{"compound": "NaCaBiCl₆", "space_group": "P3̄1c, trigonal", "method": "r2SCAN+rVV10 shifted to the HSE06 gap", "refractive index at long wavelengths": 1.85, "electronic permittivity": 3.44, "refractive index at 589 nm": 1.90, "birefringence at long wavelengths": 0.040, "birefringence at 589 nm": 0.043, "Abbe number": 24}
{"compound": "MgPdIn₅", "space_group": "P4/mmm, tetragonal", "method": "r²SCAN", "width of hyperbolic range [eV]": 0.00, "mean interband ε2 from 800 to 2500 nm": 68}
{"compound": "CrNi₂Pt", "space_group": "I4̄m2, tetragonal", "method": "r²SCAN", "interband ε2 (3 eV)": 18, "interband ε2 (5 eV)": 5.9}
{"compound": "C₈H₁₈F₆O₆P₂S₂", "space_group": "R3̄m, rhombohedral", "method": "r2SCAN+rVV10 shifted to the HSE06 gap", "onset of direct absorption at 1 per μm [eV]": 7.69, "calculated onset above band gap [eV]": 0.87, "onset of direct absorption at 10 per μm [eV]": 9.01, "direct absorption at 589 nm [per μm]": 0.00, "efficiency of an ideal solar cell 0.5 μm thick by direct absorption [%]": 0.0}
{"compound": "SrGa₂Bi", "space_group": "P2₁/m, monoclinic", "method": "r2SCAN+rVV10", "elastic constant (C11) [GPa]": 56.0, "elastic constant (C12) [GPa]": 30.6, "elastic constant (C13) [GPa]": 28.3, "elastic constant (C22) [GPa]": 59.0, "elastic constant (C23) [GPa]": 31.9, "elastic constant (C33) [GPa]": 78.3}
{"compound": "Ca₂CuZn₆", "space_group": "P3̄m1, trigonal", "method": "r²SCAN", "states at the Fermi level [per eV per atom]": 0.46}
{"compound": "MgZnV₄O₁₀", "space_group": "Amm2, orthorhombic", "method": "r2SCAN+U", "mean Bader basin volume (Mg) [Å³]": 4.9, "mean Bader basin volume (Zn) [Å³]": 9.7, "mean Bader basin volume (V) [Å³]": 8.0, "mean Bader basin volume (O) [Å³]": 15.5}
{"compound": "Ti3WC4", "space_group": "I4/mmm", "method": "r²SCAN", "electrons per atom (filled shells, Ti 3d)": 2.7, "band centre from the Fermi level (filled shells, Ti 3d) [eV]": -3.85, "electrons per atom (filled shells, W 5d)": 4.6, "electrons per atom (filled shells, C 2p)": 3.4, "band centre from the Fermi level (filled shells, C 2p) [eV]": -4.11}
{"compound": "Y₈Si₁₁", "space_group": "Imm2, orthorhombic", "method": "r²SCAN", "electrons per atom (filled shells, Y 4d)": 2.3, "band centre from the Fermi level (filled shells, Y 4d) [eV]": -2.41, "electrons per atom (filled shells, Si 3p)": 2.9, "band centre from the Fermi level (filled shells, Si 3p) [eV]": -3.57}
{"compound": "LaMg₄Ag", "space_group": "P6̄2m, hexagonal", "method": "r²SCAN", "colour CIELAB (L*)": 85, "colour CIELAB (a*)": -1, "colour CIELAB (b*)": 8, "colour CIELAB (C*)": 8}
{"compound": "MgZn₃(CO₃)₄", "space_group": "R3̄, rhombohedral", "method": "r²SCAN", "electron density of states mass [m_e]": 0.99, "effective density of conduction states at 300 K [per cm³]": 2.5e+19, "distance to the next conduction band [eV]": 0.09, "hole mass [m_e]": 3.3, "hole density of states mass [m_e]": 13, "effective density of valence states at 300 K [per cm³]": 1.1e+21}
{"compound": "gamma-Li₃BN₂", "method": "r²SCAN", "elastic constant (C11) [GPa]": 163, "elastic constant (C12) [GPa]": 70.5, "elastic constant (C13) [GPa]": 31.9, "elastic constant (C33) [GPa]": 101, "elastic constant (C44) [GPa]": 42.1, "elastic constant (C66) [GPa]": 47.8}
{"compound": "Cs₂Pb(SO₄)₂", "space_group": "R3̄m, rhombohedral", "method": "r²SCAN", "distance to the next valence band [eV]": 0.30}
{"compound": "ZnFe(PO4)2", "space_group": "P21/m", "method": "r2SCAN+U", "elastic constant (C11) [GPa]": 112, "elastic constant (C12) [GPa]": 7.5, "elastic constant (C13) [GPa]": 31.0, "elastic constant (C22) [GPa]": 149, "elastic constant (C23) [GPa]": 8.7, "elastic constant (C33) [GPa]": 123}
{"compound": "BiNi9TeS8", "space_group": "P4/mmm", "method": "r²SCAN", "remark": "metallic, and in good metals electrons carry most of the heat", "bulk over shear modulus": 1.89, "longitudinal sound speed [km/s]": 5.00, "transverse sound speed [km/s]": 2.78, "mean sound speed [km/s]": 3.10, "Debye temperature [K]": 374, "minimum lattice thermal conductivity [W/(m K)]": 0.96}
{"compound": "TiTa₃Co₂", "space_group": "Fmm2, orthorhombic", "method": "r²SCAN", "interband ε2 (0.5 eV)": 129, "interband ε2 (0.75 eV)": 69, "interband ε2 (1 eV)": 45, "interband ε2 (1.25 eV)": 42, "interband ε2 (1.5 eV)": 40, "interband ε2 (2 eV)": 28}
{"compound": "C₁₄H₁₃NOS", "space_group": "P2₁, monoclinic", "method": "r2SCAN+rVV10", "energy of formation [eV per atom]": -0.05}
{"compound": "VW₅Mo₄", "space_group": "P4/mmm, tetragonal", "method": "r²SCAN", "unscreened plasma energy of free electrons [eV]": 6.52, "least unscreened plasma energy over polarisations [eV]": 6.16, "lowest plasmon [eV]": 15.66, "sunlight absorbed by an opaque piece [%]": 36, "daylight through a 10 nm film [%]": 18, "width of hyperbolic range [eV]": 0.00}
{"compound": "CeTa2VO8", "space_group": "C2/m", "method": "r2SCAN+U", "energy above hull [meV/atom]": 145, "density [g/cm³]": 7.37}
{"compound": "La₆As₃P₂Te", "space_group": "C2/m, monoclinic", "method": "r2SCAN+rVV10", "plasma frequency [eV]": 2.70, "rms Fermi velocity [×10⁵ m/s]": 6.23, "resistivity times mean free path [×10⁻¹⁶ Ω m²]": 42.9, "lowest plasma frequency [eV]": 2.42, "highest plasma frequency [eV]": 2.91, "resistivity times mean free path along best axis [×10⁻¹⁶ Ω m²]": 37.4}
{"compound": "La₂Au₄Zn₃Al", "space_group": "P4̄m2, tetragonal", "method": "r²SCAN", "permittivity at 633 nm (ε1)": -9.4, "permittivity at 633 nm (ε2)": 14}
{"compound": "RbLiBi₂Se₄", "space_group": "Cmcm, orthorhombic", "method": "r2SCAN+rVV10", "band centre from the valence band top (filled shells, Se 4p) [eV]": -1.82}
{"compound": "Y₂GaSn₂", "space_group": "C2/m, monoclinic", "method": "r²SCAN", "volume [Å³ per atom]": 25.5}
{"compound": "C₁₂H₁₆N₂O₃", "space_group": "P1̄, triclinic", "method": "r2SCAN+rVV10", "distance to the next valence band [eV]": 0.03}
{"compound": "W₄Cr₃", "space_group": "P6/mmm, hexagonal", "method": "r²SCAN", "permittivity at 633 nm (ε1)": 1.9, "permittivity at 633 nm (ε2)": 30}
{"compound": "CsMn₂V₂O₇Cl", "space_group": "Pma2, orthorhombic", "method": "r2SCAN+U", "mean electron mass [electron masses]": 25.00}
{"compound": "CaMgZn", "space_group": "Pnma, orthorhombic", "method": "r²SCAN", "width of hyperbolic range [eV]": 0.00, "mean interband ε2 from 800 to 2500 nm": 43}
{"compound": "BaPd4Bi12", "space_group": "Im-3", "method": "r2SCAN+rVV10", "elastic constant (C11) [GPa]": 111, "elastic constant (C12) [GPa]": 47.6, "elastic constant (C44) [GPa]": 12.9}
{"compound": "SrAsS₃", "space_group": "P1, triclinic", "method": "r2SCAN with spin–orbit coupling", "r2SCAN gap with the coupling [eV]": 1.90}
{"compound": "BaPt₄Ga₄", "space_group": "P4₂/nmc, tetragonal", "method": "r²SCAN", "quadrupole coupling size (Ga) [MHz]": 9.70, "highest NQR line (Ga) [MHz]": 4.89}
{"compound": "Cs₃CeY₂Se₆", "space_group": "C2/m, monoclinic", "method": "r2SCAN+rVV10", "field gradient Vzz (Y) [×10²¹ V/m²]": 1.48, "field gradient's asymmetry (Y)": 0.05}
{"compound": "BaZn₂GaGe", "space_group": "I4mm, tetragonal", "method": "r²SCAN", "plasma frequency [eV]": 4.53, "rms Fermi velocity [×10⁵ m/s]": 7.10, "resistivity times mean free path [×10⁻¹⁶ Ω m²]": 18.1, "lowest plasma frequency [eV]": 3.77, "highest plasma frequency [eV]": 4.86, "resistivity times mean free path along best axis [×10⁻¹⁶ Ω m²]": 16.7}